Computed values

InN (No. 186), wurtzite, (0001)[21̄1̄0] shear, all other stress components relaxed / RPBE (remark: the same calculation in r2SCAN missed its lab check) / theoretical shear strength at the first true-stress peak 8.67 GPa